First-principles data

Within LAK on r2SCAN geometries, a Zn atom (bonded to 4 O; 3.09 Å from the defect) at interstitial H (charge +1; as a hydroxyl; nearest metals Ga at 2.4 Å, Zn at 2.4 Å, Zn at 2.5 Å, Ga at 2.6 Å and Zn at 2.7 Å) in a-GaZnO (Ga:Zn = 1:5) (remark: such values missed their lab check; a learned potential made the glass) is found to have a quadrupole coupling C_Q of ⁶⁷Zn of -29.1 MHz.

Within r2SCAN with semicore states, a Zn atom (bonded to 4 O at 1.92 to 1.99 Å) in amorphous In-Zn oxide (In:Zn = 2:1) (defect-free, quenched sample 4) (remark: such values missed their lab check; a learned potential made the glass) is found to have a quadrupole coupling C_Q of ⁶⁷Zn of -9.0 MHz.

Within HSE06 on r2SCAN geometries, a Zn atom (bonded to 4 O; 2.57 Å from the defect) at interstitial H (charge -1; as a hydroxyl; nearest metals Zn at 2.4 Å, Zn at 2.4 Å, Zn at 2.5 Å, Zn at 2.6 Å and Zn at 2.6 Å) in amorphous In-Zn oxide (In:Zn = 1:5) (remark: such values missed their lab check; a learned potential made the glass; it may ionize in a larger cell; metals trap two of the electrons, and in HSE06 such forms are almost never as stable as charge +1; includes a lasting rearrangement of the glass) is found to have a quadrupole coupling C_Q of ⁶⁷Zn of 21.0 MHz.

A Zn atom (bonded to 4 O; to 5 O without the defect; 2.65 Å from the defect) at an O vacancy with one H 3.9 Å away (charge -1; as H on metal; the missing O was bonded to 1 In and 3 Zn; the metals nearest to the vacant site are Zn at 1.5 Å, Zn at 1.7 Å, Zn at 1.8 Å, Zn at 2.6 Å and Zn at 2.9 Å) in a-InZnO (In:Zn = 1:3) was studied in HSE06 on r2SCAN geometries (remark: such values missed their lab check; a learned potential made the glass; metals trap two of the electrons, and in HSE06 such forms are almost never as stable as charge +1), where its quadrupole coupling C_Q of ⁶⁷Zn equals 19.9 MHz.

Within LAK on r2SCAN geometries, a Zn atom (bonded to 4 O; 3.77 Å from the defect) at an O vacancy with one H 3.7 Å away (charge +1; as H on metal; the missing O was bonded to 3 In and 2 Zn; the metals nearest to the vacant site are Zn at 2.2 Å, In at 2.2 Å, In at 2.3 Å, In at 2.5 Å and Zn at 2.5 Å) in amorphous InGaZnO_x (In/Ga/Zn molar ratio 2/1/3) (remark: such values missed their lab check; a learned potential made the glass) is found to have a quadrupole coupling C_Q of ⁶⁷Zn of -18.0 MHz.